Computed values

Compound & Space group & Theory & Result \\
\hline
Ba₃La₂Cr₂Ti₃O₁₅ & Cmmm, orthorhombic & r²SCAN & antiferromagnetic ordering temperature 120 K; magnetic transition temperature from mean-field theory (MFT) 328 K; paramagnetic Curie temperature θp -380 K; energy width of the spin-wave spectrum 59 meV; spin-wave velocity vsw (maximum) 26 km s⁻¹ \\
ScAg₄In & P6/mmm, hexagonal & r²SCAN & unscreened Drude plasma frequency ħω_p 5.14 eV; unscreened plasma energy (minimum over polarisation directions) 4.21 eV; lowest plasmon frequency 9.55 eV; −Re(ε)/Im(ε) at a wavelength of 633 nm 0.84; solar absorptance of an opaque sample 33 %; luminous transmittance T_lum for a 10 nm thin film 45 % \\